Simulation summary

When ZrRuAs (zirconium ruthenium arsenide) (space group No. 62) is calculated with r2SCAN, the unscreened plasma energy of free electrons is 2.83 eV, the least unscreened plasma energy over polarisations is 2.45 eV, the lowest plasmon is 21.04 eV, the sunlight absorbed by an opaque piece is 48 %, the daylight through a 10 nm film is 21 % and the width of hyperbolic range is 0.00 eV. When MgPd5Te (magnesium palladium telluride) (space group No. 123) is calculated with r2SCAN, the unscreened plasma energy of free electrons is 3.38 eV, the least unscreened plasma energy over polarisations is 3.00 eV, the plasmonic quality −ε1/ε2 at 633 nm is 0.52, the sunlight absorbed by an opaque piece is 35 %, the daylight through a 10 nm film is 22 % and the width of hyperbolic range is 0.00 eV. We ran r2SCAN on Nb2RhTe4 (space group C2/m) and found that its unscreened plasma energy of free electrons is 2.44 eV, its least unscreened plasma energy over polarisations is 2.36 eV, its lowest plasmon is 19.11 eV, its sunlight absorbed by an opaque piece is 53 %, its daylight through a 10 nm film is 28 % and its width of hyperbolic range is 0.00 eV. When NbNiSe5 (space group Cmcm) is calculated with r2SCAN+rVV10, the unscreened plasma energy of free electrons is 3.04 eV, the least unscreened plasma energy over polarisations is 0.77 eV, the lowest plasmon is 20.62 eV, the sunlight absorbed by an opaque piece is 52 %, the daylight through a 10 nm film is 38 % and the width of hyperbolic range is 0.61 eV. When Mg (space group R-3m) is calculated with r2SCAN, the unscreened plasma energy of free electrons is 7.62 eV, the least unscreened plasma energy over polarisations is 7.47 eV, the lowest plasmon is 10.85 eV, the plasmonic quality −ε1/ε2 at 633 nm is 4.3, the sunlight absorbed by an opaque piece is 9 % and the daylight through a 10 nm film is 25 %. We ran r2SCAN on CaRuAsF (space group P4/nmm) and found that its unscreened plasma energy of free electrons is 2.66 eV, its least unscreened plasma energy over polarisations is 0.16 eV, its lowest plasmon is 4.09 eV, its width of clear window above plasmon is 0.00 eV, its sunlight absorbed by an opaque piece is 62 % and its daylight through a 10 nm film is 26 %. When Sr6As3O2 (space group No. 139) is calculated with r2SCAN+rVV10, the unscreened plasma energy of free electrons is 1.57 eV, the least unscreened plasma energy over polarisations is 0.71 eV, the lowest plasmon is 1.05 eV, the width of clear window above plasmon is 1.39 eV, the sunlight absorbed by an opaque piece is 77 % and the daylight through a 10 nm film is 88 %. When MnAu5Zn4 intermetallic (space group No. 123) is calculated with r2SCAN, the unscreened plasma energy of free electrons is 7.98 eV, the least unscreened plasma energy over polarisations is 7.22 eV, the plasmonic quality −ε1/ε2 at 633 nm is 1.4, the sunlight absorbed by an opaque piece is 20 %, the daylight through a 10 nm film is 33 % and the width of hyperbolic range is 0.00 eV. When TiNiC (titanium nickel carbide) (space group No. 189) is calculated with r2SCAN, the unscreened plasma energy of free electrons is 1.76 eV, the least unscreened plasma energy over polarisations is 1.48 eV, the lowest plasmon is 16.03 eV, the sunlight absorbed by an opaque piece is 48 %, the daylight through a 10 nm film is 28 % and the width of hyperbolic range is 0.00 eV. When AuIn2Te (gold indium telluride) (space group No. 166) is calculated with r2SCAN+rVV10, the unscreened plasma energy of free electrons is 6.21 eV, the least unscreened plasma energy over polarisations is 5.98 eV, the lowest plasmon is 12.08 eV, the plasmonic quality −ε1/ε2 at 633 nm is 0.63, the sunlight absorbed by an opaque piece is 29 % and the daylight through a 10 nm film is 21 %. We ran r2SCAN on Sc4CuC2Bi (space group No. 187) and found that its unscreened plasma energy of free electrons is 3.99 eV, its least unscreened plasma energy over polarisations is 0.88 eV, its lowest plasmon is 13.17 eV, its sunlight absorbed by an opaque piece is 49 %, its daylight through a 10 nm film is 28 % and its width of hyperbolic range is 0.01 eV. When Nb3Zn3C (niobium zinc carbide) (space group No. 227) is calculated with r2SCAN, the unscreened plasma energy of free electrons is 1.72 eV, the lowest plasmon is 16.90 eV, the sunlight absorbed by an opaque piece is 45 %, the daylight through a 10 nm film is 22 % and the mean interband ε2 from 800 to 2500 nm is 42. When tetragonal SrCrO3 (space group No. 123) is calculated with r2SCAN+U, the unscreened plasma energy of free electrons is 2.47 eV, the least unscreened plasma energy over polarisations is 0.54 eV, the lowest plasmon is 1.08 eV, the width of clear window above plasmon is 0.17 eV, the sunlight absorbed by an opaque piece is 75 % and the daylight through a 10 nm film is 78 %. We ran r2SCAN on Bi6VO12 (bismuth vanadium oxide) (space group No. 148) and found that its unscreened plasma energy of free electrons is 1.61 eV, its least unscreened plasma energy over polarisations is 0.94 eV, its lowest plasmon is 10.60 eV, its sunlight absorbed by an opaque piece is 75 %, its daylight through a 10 nm film is 50 % and its width of hyperbolic range is 0.14 eV. When LaMnNi2 intermetallic (space group No. 166) is calculated with r2SCAN, the unscreened plasma energy of free electrons is 3.09 eV, the lowest plasmon is 8.85 eV, the plasmonic quality −ε1/ε2 at 633 nm is 0.10, the sunlight absorbed by an opaque piece is 41 %, the daylight through a 10 nm film is 23 % and the mean interband ε2 from 800 to 2500 nm is 37. We ran r2SCAN on Fe2NiSi (space group F-43m) and found that its unscreened plasma energy of free electrons is 6.25 eV, its plasmonic quality −ε1/ε2 at 633 nm is 0.01, its sunlight absorbed by an opaque piece is 42 %, its daylight through a 10 nm film is 27 % and its mean interband ε2 from 800 to 2500 nm is 13. When MnRhAl2 intermetallic (space group No. 123) is calculated with r2SCAN, the unscreened plasma energy of free electrons is 5.14 eV, the least unscreened plasma energy over polarisations is 4.44 eV, the lowest plasmon is 19.38 eV, the plasmonic quality −ε1/ε2 at 633 nm is 0.05, the sunlight absorbed by an opaque piece is 45 % and the daylight through a 10 nm film is 33 %. We ran r2SCAN on MgVRuRh intermetallic (space group No. 216) and found that its unscreened plasma energy of free electrons is 1.62 eV, its lowest plasmon is 8.90 eV, its sunlight absorbed by an opaque piece is 37 %, its daylight through a 10 nm film is 10 % and its mean interband ε2 from 800 to 2500 nm is 45. When RbAcAu2Sb2 (rubidium actinium gold antimonide) (space group No. 164) is calculated with r2SCAN+rVV10, the unscreened plasma energy of free electrons is 1.65 eV, the least unscreened plasma energy over polarisations is 0.16 eV, the lowest plasmon is 11.44 eV, the sunlight absorbed by an opaque piece is 60 %, the daylight through a 10 nm film is 46 % and the width of hyperbolic range is 0.00 eV. We ran r2SCAN on Cu3Zn2Ga8 intermetallic (space group No. 10) and found that its unscreened plasma energy of free electrons is 6.82 eV, its least unscreened plasma energy over polarisations is 6.25 eV, its lowest plasmon is 14.15 eV, its plasmonic quality −ε1/ε2 at 633 nm is 0.85, its sunlight absorbed by an opaque piece is 20 % and its daylight through a 10 nm film is 12 %. When CrHfN2 (chromium hafnium nitride) (space group No. 166) is calculated with r2SCAN, the unscreened plasma energy of free electrons is 5.61 eV, the least unscreened plasma energy over polarisations is 5.51 eV, the lowest plasmon is 15.08 eV, the sunlight absorbed by an opaque piece is 47 %, the daylight through a 10 nm film is 55 % and the width of hyperbolic range is 0.00 eV. We ran r2SCAN on NaMo3Se3 (sodium molybdenum selenide) (space group No. 176) and found that its unscreened plasma energy of free electrons is 1.80 eV, its least unscreened plasma energy over polarisations is 0.05 eV, its lowest plasmon is 0.78 eV, its interband onset is 1.78 eV, its width of clear window above plasmon is 0.99 eV and its sunlight absorbed by an opaque piece is 62 %. We ran r2SCAN+rVV10 on AgBiSbS4 (space group No. 74) and found that its unscreened plasma energy of free electrons is 1.95 eV, its least unscreened plasma energy over polarisations is 1.79 eV, its lowest plasmon is 16.75 eV, its sunlight absorbed by an opaque piece is 69 %, its daylight through a 10 nm film is 54 % and its width of hyperbolic range is 0.00 eV. We ran r2SCAN+rVV10 on LaBiSe (lanthanum bismuth selenide) (space group No. 139) and found that its unscreened plasma energy of free electrons is 4.87 eV, its least unscreened plasma energy over polarisations is 0.42 eV, its lowest plasmon is 13.70 eV, its sunlight absorbed by an opaque piece is 47 %, its daylight through a 10 nm film is 53 % and its width of hyperbolic range is 1.48 eV. When NbCr3Ga2C2 (niobium chromium gallium carbide) (space group No. 156) is calculated with r2SCAN, the unscreened plasma energy of free electrons is 2.53 eV, the least unscreened plasma energy over polarisations is 0.96 eV, the lowest plasmon is 19.14 eV, the sunlight absorbed by an opaque piece is 46 %, the daylight through a 10 nm film is 21 % and the width of hyperbolic range is 0.00 eV. We ran r2SCAN on Pd3Ag2As2 (palladium silver arsenide) (space group No. 12) and found that its unscreened plasma energy of free electrons is 4.25 eV, its least unscreened plasma energy over polarisations is 3.27 eV, its plasmonic quality −ε1/ε2 at 633 nm is 0.41, its sunlight absorbed by an opaque piece is 40 %, its daylight through a 10 nm film is 33 % and its width of hyperbolic range is 0.00 eV. When SrAuBi2 intermetallic (space group No. 63) is calculated with r2SCAN+rVV10, the unscreened plasma energy of free electrons is 2.83 eV, the least unscreened plasma energy over polarisations is 1.73 eV, the lowest plasmon is 11.88 eV, the sunlight absorbed by an opaque piece is 44 %, the daylight through a 10 nm film is 24 % and the width of hyperbolic range is 0.00 eV. When Y4Cu2AuZn intermetallic (space group No. 166) is calculated with r2SCAN, the unscreened plasma energy of free electrons is 4.31 eV, the least unscreened plasma energy over polarisations is 4.15 eV, the lowest plasmon is 12.13 eV, the plasmonic quality −ε1/ε2 at 633 nm is 0.24, the sunlight absorbed by an opaque piece is 42 % and the daylight through a 10 nm film is 45 %. We ran r2SCAN on Ti4GaAsN2 (space group No. 187) and found that its unscreened plasma energy of free electrons is 2.79 eV, its least unscreened plasma energy over polarisations is 2.49 eV, its lowest plasmon is 16.22 eV, its sunlight absorbed by an opaque piece is 43 %, its daylight through a 10 nm film is 20 % and its width of hyperbolic range is 0.00 eV. We ran r2SCAN on Ca2Mg3Au9 intermetallic (space group No. 21) and found that its unscreened plasma energy of free electrons is 5.00 eV, its least unscreened plasma energy over polarisations is 4.77 eV, its plasmonic quality −ε1/ε2 at 633 nm is 0.55, its sunlight absorbed by an opaque piece is 31 %, its daylight through a 10 nm film is 26 % and its width of hyperbolic range is 0.00 eV. When BaPdSn2 intermetallic (space group No. 63) is calculated with r2SCAN, the unscreened plasma energy of free electrons is 4.30 eV, the least unscreened plasma energy over polarisations is 3.13 eV, the lowest plasmon is 11.03 eV, the plasmonic quality −ε1/ε2 at 633 nm is 0.20, the sunlight absorbed by an opaque piece is 46 % and the daylight through a 10 nm film is 39 %. When Ti2CrAg intermetallic (space group No. 123) is calculated with r2SCAN, the unscreened plasma energy of free electrons is 3.82 eV, the least unscreened plasma energy over polarisations is 3.02 eV, the lowest plasmon is 11.23 eV, the plasmonic quality −ε1/ε2 at 633 nm is 0.02, the sunlight absorbed by an opaque piece is 43 % and the daylight through a 10 nm film is 21 %.